First-principles data

According to HSE06 with r²SCAN's spin-orbit shift, the ZrS2/phosphorene vdW heterojunction (remark: unreliable, as it has next to no gap) has a calculated band gap Eg of the bottom layer of 1.55 eV and a calculated band gap Eg of the top layer of 1.98 eV.
At the HSE06 with r²SCAN's spin-orbit shift level, the MoO3/TeO2 vdW heterojunction (remark: unreliable, as it has next to no gap) shows a calculated band gap Eg of the bottom layer of 3.67 eV and a calculated band gap Eg of the top layer of 3.04 eV.
At the HSE06 with r²SCAN's spin-orbit shift level, the ZrS2/WSSe vdW heterojunction shows a calculated band gap Eg of the bottom layer of 1.90 eV and a calculated band gap Eg of the top layer of 1.98 eV.
At the HSE06 with r²SCAN's spin-orbit shift level, the MgAl2Se4/MoTe2 vdW heterojunction shows a calculated band gap Eg of the bottom layer of 1.37 eV and a calculated band gap Eg of the top layer of 2.10 eV.
According to HSE06 with r²SCAN's spin-orbit shift, the WTeS/Mo0.25W0.75Te2 vdW heterojunction has a calculated band gap Eg of the bottom layer of 1.22 eV and a calculated band gap Eg of the top layer of 1.65 eV.
According to HSE06 with r²SCAN's spin-orbit shift, the MoTe2/HfSe2 vdW heterojunction has a calculated band gap Eg of the bottom layer of 1.13 eV and a calculated band gap Eg of the top layer of 1.37 eV.
According to HSE06 with r²SCAN's spin-orbit shift, the WSeS/HfSe2 vdW heterojunction has a calculated band gap Eg of the bottom layer of 1.13 eV and a calculated band gap Eg of the top layer of 1.90 eV.
According to HSE06 with r²SCAN's spin-orbit shift, the BiOBr/SiH vdW heterojunction has a calculated band gap Eg of the bottom layer of 2.91 eV and a calculated band gap Eg of the top layer of 3.08 eV.